Calculated properties

We ran r2SCAN meta-GGA on an O_i⁰ center in trigonal tantalum(III) nitride in P-3m1, #164 (36-atom supercell) and found that its near-Fermi-level density of states (DOS, window half-width ≈ 0.4 eV) is 0.277 states/eV per atom.
When WSiC2 in P63mc is calculated with DFT (PBE), the near-Fermi-level density of states (DOS, window half-width ≈ 0.4 eV) is 0.449 states/eV per atom.
We ran SCAN on a Mo_Nb⁰ center in trigonal NbMo2S3Se3 in P3m1, #156 (36-atom supercell) (remark: doubtful) and found that its near-Fermi-level density of states (DOS, window half-width ≈ 0.4 eV) is 0.196 states/eV per atom.
We ran optB88-vdW on trigonal WZrSeTe3 in P3m1, #156 and found that its near-Fermi-level density of states (DOS, window half-width ≈ 0.4 eV) is 0.434 states/eV per atom.
We ran DFT (PBE) on Ba4Sn2TiNbO12 in I4/mmm and found that its near-Fermi-level density of states (DOS, window half-width ≈ 0.4 eV) is 0.107 states/eV per atom and its energy of mixing ΔE_mix (reference states: Ba2SnTiO6 and Ba2SnNbO6, both in space group P4/mmm) is -13.02 meV atom⁻¹.
When a Cd_Ga center in orthorhombic GaAl in Aem2, #39 (1 out of 16) is calculated with DFT (PBE), the near-Fermi-level density of states (DOS, window half-width ≈ 0.4 eV) is 0.240 states/eV per atom.
When a F_O center (next to 2 Hf and 1 Nb) in monoclinic TiHf2NbO8 in C2/m, #12 (doped with 12.5% fluorine) is calculated with r2SCAN meta-GGA (remark: doubtful: the average over energy may be far from the value at the Fermi level itself, and can even change the other way), the near-Fermi-level density of states (DOS, window half-width ≈ 0.4 eV) is 0.315 states/eV per atom.
When a V_Rh⁰ center in tetragonal RuRhAl2 in P4/mmm, #123 (32-atom supercell) is calculated with DFT (PBEsol) (remark: doubtful), the near-Fermi-level density of states (DOS, window half-width ≈ 0.4 eV) is 0.408 states/eV per atom.
When Cr3Si-type Mo3Pt is calculated with TPSS, the near-Fermi-level density of states (DOS, window half-width ≈ 0.4 eV) is 0.993 states/eV per atom.
When a P_S center (next to 3 Cr and 1 Cu) in spinel CuCr4FeS8 (doped with 12.5% phosphorus) is calculated with PBE+D2 (remark: not the ground state), the near-Fermi-level density of states (DOS, window half-width ≈ 0.4 eV) is 0.505 states/eV per atom, the spin polarization P close to the Fermi level is -5.89 %, the total spin moment m_s of the cell is 13.71 Bohr magnetons and the maximum spin magnetic moment on a single atom is 2.777 Bohr magnetons.
We ran PBE+D3 on orthorhombic La3In8Pb in Pmmm, #47 (remark: doubtful) and found that its near-Fermi-level density of states (DOS, window half-width ≈ 0.4 eV) is 0.397 states/eV per atom.
We ran vdW-DF-cx on a V_Se⁰ center (site 5 of 6) in trigonal TiMoSSe3 in P3m1, #156 (36-atom supercell) and found that its near-Fermi-level density of states (DOS, window half-width ≈ 0.4 eV) is 0.344 states/eV per atom.
We ran r2SCAN meta-GGA on orthorhombic GdScSi2 in Amm2, #38 and found that its near-Fermi-level density of states (DOS, window half-width ≈ 0.4 eV) is 0.512 states/eV per atom, its spin polarization P close to the Fermi level is -4.08 % and its maximum spin magnetic moment on a single atom is 7.121 Bohr magnetons.
We ran r2SCAN meta-GGA on rhombohedral ZrVC2 in R-3m, #166 and found that its near-Fermi-level density of states (DOS, window half-width ≈ 0.4 eV) is 0.405 states/eV per atom.
When Ta2Si in Ibam (under -1% of biaxial strain in the (100) plane) is calculated with DFT (PBE), the near-Fermi-level density of states (DOS, window half-width ≈ 0.4 eV) is 0.572 states/eV per atom.
When a Cu_Au center in δ-AuSn (doped with 25% copper) is calculated with DFT (PBE), the near-Fermi-level density of states (DOS, window half-width ≈ 0.4 eV) is 0.362 states/eV per atom.
We ran DFT (PBEsol) on a H_i⁰ center in hexagonal tungsten mononitride in P6_3/mmc, #194 (36-atom supercell) and found that its near-Fermi-level density of states (DOS, window half-width ≈ 0.4 eV) is 0.399 states/eV per atom.
When a Re_i⁰ center in trigonal MoReS3Te in P3m1, #156 (24-atom supercell) is calculated with PBE+D3(BJ), the near-Fermi-level density of states (DOS, window half-width ≈ 0.4 eV) is 0.253 states/eV per atom.
We ran DFT (PBEsol) on monoclinic Hf2MoWO10 in Cm, #8 (remark: doubtful: the average over energy may be far from the value at the Fermi level itself, and can even change the other way) and found that its near-Fermi-level density of states (DOS, window half-width ≈ 0.4 eV) is 0.033 states/eV per atom.
When trigonal Hf3W3C5N in P31m, #157 is calculated with DFT-LDA, the near-Fermi-level density of states (DOS, window half-width ≈ 0.4 eV) is 0.490 states/eV per atom and the energy of mixing ΔE_mix (reference states: HfWN2 and HfWC2, both in space group P-6m2) is -36.49 meV atom⁻¹.
When trigonal Hf2TeSe3 in P-3m1, #164 is calculated with r2SCAN meta-GGA (remark: doubtful: the average over energy may be far from the value at the Fermi level itself, and can even change the other way), the near-Fermi-level density of states (DOS, window half-width ≈ 0.4 eV) is 0.063 states/eV per atom.
When a S_P center in rhombohedral Pd3In2PCl in R3m, #160 (1 out of 4) is calculated with DFT-LDA, the near-Fermi-level density of states (DOS, window half-width ≈ 0.4 eV) is 0.410 states/eV per atom.
We ran DFT (PBE) on a Mg_In center (site 5 of 6) in monoclinic In6Al2N7As in Cm, #8 (1 out of 12) and found that its near-Fermi-level density of states (DOS, window half-width ≈ 0.4 eV) is 0.041 states/eV per atom.
We ran vdW-DF2 on trigonal CuZnO2 in P3m1, #156 and found that its near-Fermi-level density of states (DOS, window half-width ≈ 0.4 eV) is 0.688 states/eV per atom.